1. CaRuC in P4/nmm, No. 129, at 6 gigapascals: r²SCAN+SOC volume per atom 17.2 Å^3/atom